| crystal | system | method | remark | result |
|---|---|---|---|---|
| SiO2 on Si0.5Ge0.5(001) strained to Si | Si dangling bond (backed by two Si and one Ge, a centre of the Pb family) (charge 0; spin moment 1 μB; 0.9 Å into the Si0.5Ge0.5 from the interface; nearest its centre are Si at 0.0 Å, Si at 2.3 Å and Si at 2.3 Å) in a stack | PBEsol on HSE06 geometries | atoms' shifts narrowly missed their lab check; one small model of the interface; the alloy is an ordered stand-in | defect-induced initial-state Ge 2p core-level shift for one atom 3.7 Å from the defect center -0.01 eV; defect-induced initial-state Si 2p core-level shift for one atom 3.7 Å from the defect center -0.02 eV; defect-induced initial-state Si 2p core-level shift for one atom 3.8 Å from the defect center -0.01 eV; defect-induced initial-state Ge 2p core-level shift for one atom 3.8 Å from the defect center 0.02 eV; defect-induced initial-state Ge 2p core-level shift for one atom 3.9 Å from the defect center -0.02 eV; defect-induced initial-state Si 2p core-level shift for one atom 4.0 Å from the defect center -0.01 eV |
| Ge(001)–GeO₂ interface model 2 | Ge dangling bond (backed by three Ge) (charge -1; 0.3 Å into the amorphous GeO2 from the interface; nearest its centre are Ge at 0.0 Å, Ge at 2.5 Å and Ge at 2.6 Å) in a stack | PBEsol on HSE06 geometries | atoms' shifts narrowly missed their lab check; one small model of the interface | initial-state Ge 2p BE shift due to the defect for the atom with the 2nd highest of 3 distinct values 4.0 Å from its center -0.21 eV; initial-state Ge 2p BE shift due to the defect for the atom with the highest of 3 distinct values 4.0 Å from its center -0.13 eV; defect-induced initial-state Ge 2p core-level shift for one atom 4.1 Å from the defect center -0.27 eV; defect-induced initial-state O 1s core-level shift for one atom 4.1 Å from the defect center -0.12 eV |